First-principles data

- (Y_Hf, V_O) defect pair at the 180° domain wall parallel to (010) in the polar orthorhombic Pca2₁ phase of Hf0.5Zr0.5O2, with the tetragonal pattern kept and the polar layers in register, cations ordered in planes that alternate along c, charge +1, defect at (0, 0, 0) and (0.25, -0.25, 0.25) of the non-polar parent's cell, 3-fold O site, one defect per 53 Å² of wall, wall moving with oxygen staying in its cation tetrahedron: HSE06 on r2SCAN+rVV10 geometries (remark: not checked against measurements) barrier for the same area of wall without the defect 0.145 eV
- (Al_Hf, V_O) defect pair at the 180° domain wall parallel to (010) in the polar orthorhombic Pca2₁ phase of Hf0.5Zr0.5O2, with the tetragonal pattern kept and the polar layers in register, cations ordered in planes that alternate along c, charge +1, defect at (0, 0, 0) and (-0.25, -0.25, -0.25) of the non-polar parent's cell, 3-fold O site, one defect per 53 Å² of wall, wall moving with oxygen staying in its cation tetrahedron: HSE06 on r2SCAN+rVV10 geometries (remark: not checked against measurements) barrier for the same area of wall without the defect 0.145 eV
- (La_Zr, V_O) defect pair at the 180° domain wall parallel to (010) in the polar orthorhombic Pca2₁ phase of ZrO2, with the tetragonal pattern reversed and the polar layers in register, which is locally Pbca, charge +1, defect at (0, 0, 0) and (-0.25, -0.25, 0.25) of the non-polar parent's cell, 3-fold O site, one defect per 54 Å² of wall, wall moving with oxygen crossing the cation plane: PBEsol on r2SCAN+rVV10 geometries (remark: not checked against measurements) barrier for the same area of wall without the defect 0.650 eV
- La in place of Hf paired with a vacancy of O at the 180° domain wall on (100) in polar orthorhombic (Pca21) HfO2, with the tetragonal pattern reversed and the polar layers in register, charge +1, defect at (0, 0, 0) and (-0.25, -0.25, -0.25) of the non-polar parent's cell, 3-fold O site, one defect per 51 Å² of wall, wall moving with oxygen crossing the cation plane: LDA on r2SCAN+rVV10 geometries (remark: not checked against measurements) barrier for the same area of wall without the defect 0.124 eV